DFT results

InBi3Te4 in I4/mmm, V_Te[0] defect (next to 4 Bi and 2 In), simulation box of 40 atoms
functional: GGA-PBEsol
remark: doubtful
DOS within ~0.4 eV of E_F: 0.437 states/eV per atom